Computed values

With DD-RSH-CAM+SOC, we obtain for Al4Ga3N7 (space group R-3m) a computed largest E_g near the Fermi energy of 4.735 eV and a computed energy gap between occupied and unoccupied states of 4.735 eV.

With DFT-r2SCAN, we obtain for GaMg6Sn (space group P4/mmm) an average DOS within approximately ±0.4 eV of the Fermi level of 0.350 states/eV per atom.

With rVV10, we obtain for a neutral Te monovacancy (site 4 of 4) in Hf2NbSe2Te4 (space group P3m1) (36-atom cell, from the pure elements) a formation energy of 2.9 eV.

With DFT-HSE06, we obtain for a (11-20) slab of AuSbSn2 (space group R-3m) (4.2 Å film) (remark: doubtful: it includes the strain energy of another functional's geometry) a surface energy of 0.4 J/m2.

Calculations on a (100) slab of AsCa2NZn (space group P21/m) (12.7 Å film) with DFT-r2SCAN yield an ionisation energy of 2.4 eV.

With DFT-PBEsol, we obtain for In replacing Mg in CaMg2Pd9 (space group P4/mmm) (1 in 4) a substitution energy of 0.1 eV.

Calculations on Co5CuNi (space group R3m) with EAM (force field) yield a Hill shear modulus of 64.62 GPa, a Young's modulus (Voigt–Reuss–Hill average) of 171.7 GPa, an elastic stiffness constant C11 of 282.2 GPa, an elastic stiffness constant C12 of 123.2 GPa, an elastic stiffness constant C13 of 97.69 GPa and an elastic stiffness constant C33 of 300.1 GPa.

Calculations on a (100) slab of In3Ni (space group P42/mnm) (16.9 Å film) with HSEsol (remark: doubtful: it includes the strain energy of another functional's geometry) yield a surface energy of 0.9 J/m2.

With DFT-r2SCAN, we obtain for a (101) slab of GeIr3 (space group I4/mcm) (8.8 Å film) a surface energy of 2.1 J/m2.

With DFT-HSE06, we obtain for a (100) slab of ClNiO3Sr2 (space group P4/nmm) (3.8 Å film) (remark: doubtful) an E_vac − E_CBM of 5.2 eV.

Calculations on ordered In1.5Ga0.5ScP3 (space group C222) with DFT-r2SCAN yield a threshold energy for strong absorption (10 per micrometer) of 2.474 eV, an optical reflectivity at a wavelength of 589 nm of 33.67 %, a n at 589 nm of 3.762, an imaginary part of the refractive index at 589 nm of 0.102, a n at 193 nm of 1.781 and an imaginary part of the refractive index at 193 nm of 1.891.

Calculations on CoSb2Y (space group P4/nmm) with DFT-PBEsol yield a unit cell dimension a of 4.273 Å and a length of lattice vector c of 9.318 Å.

Calculations on a (010) slab of Pd2Ta (space group Immm) (9.6 Å film) with DFT-r2SCAN yield an average DOS within approximately ±0.2 eV of the Fermi level of 0.713 states/eV per atom.

With DFT-PBEsol, we obtain for a (100) slab of Pd3V2 (space group Cmcm) (13.5 Å film) an average DOS within approximately ±0.2 eV of the Fermi level of 1.192 states/eV per atom, a spin polarization near the Fermi level of 15.87 % and a maximum local spin moment of 1.282 Bohr magnetons.

With DFT-HSE06, we obtain for a (10-11) slab of Ni7Ti6 (space group R-3m) (12.1 Å film) a computed bandgap of 0.0 eV.

Calculations on the (110) surface of ScAuAg (space group P4/mmm) (5.0 Å film) with DFT-PBEsol yield a vacuum work function of 4.0 eV.

Calculations on a neutral Rh monovacancy (site 1 of 2) in Rh6VW (space group P-6m2) (24-atom cell) with HSE12s yield an average DOS within approximately ±0.4 eV of the Fermi level of 0.559 states/eV per atom.

With r2SCAN+rVV10, we obtain for Sn replacing Ti (next to 5 C and 1 N) in CNNbTi (space group C2/m) (1 in 12) an average DOS within approximately ±0.4 eV of the Fermi level of 0.346 states/eV per atom.

Calculations on Sr2SiGeH12 (space group R-3m) with SCAN yield a volume of 10 Å^3/atom.

Calculations on Ti substituting for Mo in Mo3Se4 (space group R-3) (1 in 12) with r2SCAN+rVV10 yield a substitution energy of -1.6 eV.

Calculations on Sc substituting for Hf in HfTe5 (space group Cmcm) (1 in 6) with r2SCAN+rVV10 yield a unit cell dimension a of 3.980 Å, a unit-cell edge length b of 14.86 Å, a length of lattice vector c of 13.68 Å, a mean dopant-site bond length (CN = 8) of 2.992 Å and an atomic volume change ΔΩ/Ω_0 of 0.567 %.

With DFT-r2SCAN, we obtain for B replacing Si (next to 2 Ge and 2 Si) in ordered Sn0.1Ge0.3Si0.6 (space group I-4m2) (1 in 30) (remark: doubtful) a substitution energy of 0.8 eV.

With DFT-r2SCAN, we obtain for a neutral La monovacancy in La2Pt3ScSi4 (space group P-4m2) (30-atom cell) an average DOS within approximately ±0.4 eV of the Fermi level of 0.462 states/eV per atom.

Calculations on a (001) slab of GdP (space group Fm-3m) (11.3 Å film) with DFT-r2SCAN yield a surface energy of 0.8 J/m2.